CsNa2Cu2Cl6 in P-1 was studied in r2SCAN+rVV10, where its magnetic moment equals 0.09 μB/atom.
Within HSE06 hybrid DFT, K2NaInAs2 in Ibam is found to have a calculated band gap Eg of 1.42 eV.